DFT results

m-zirconia, Nb incorporated on the Zr sublattice (NbZr), charge 0, spin 1/2, about C1 symmetry, nucleus: O with 2 Zr at 2.07 to 2.08 Å and 1 Nb at 2.08 Å, 2.08 Å from the atom with the most spin by HSE06 -> ¹⁷O A-tensor eigenvalue of smallest magnitude -1.73 MHz, ¹⁷O principal hyperfine coupling constant (middle by magnitude) 4.18 MHz, largest-magnitude principal value of the ¹⁷O hyperfine tensor 4.79 MHz, core-polarisation term of the isotropic ¹⁷O HFCC -0.17 MHz